Simulation summary

RPBE predicts that Ag on Nb(100) in pseudomorphic registry (remark: the same calculation in r2SCAN+rVV10 missed its lab check on wetting) has a ΔEf (ML 1) per atom vs. unstrained bulk metal, negative for wetting of -0.51 eV, a film growth energy per atom for monolayer 2, referenced to the relaxed bulk metal of -0.11 eV, a film growth energy per atom for monolayer 3, referenced to the relaxed bulk metal of 0.05 eV, a surface energy change Δγ at 1 ML, with the film metal referenced to its bulk of -0.74 J m⁻², an Eb(1 ML) = (E_slab + N E_atom − EML/slab)/N of 2.53 eV and a ΔE_bury per atom (first ML beneath one substrate layer) of 2.02 eV.

r²SCAN+rVV10 gives Rh on Ti(0001) in pseudomorphic registry (remark: this method missed its lab check on wetting; the slab's magnetism may be an artefact) a ΔEf (ML 1) per atom vs. unstrained bulk metal, negative for wetting of -0.99 eV, a film growth energy per atom for monolayer 2, referenced to the relaxed bulk metal of 0.85 eV, a film growth energy per atom for monolayer 3, referenced to the relaxed bulk metal of 0.16 eV, a surface energy change Δγ at 1 ML, with the film metal referenced to its bulk of -2.14 J m⁻², an Eb(1 ML) = (E_slab + N E_atom − EML/slab)/N of 6.78 eV and a ΔE_bury per atom (first ML beneath one substrate layer) of 0.08 eV.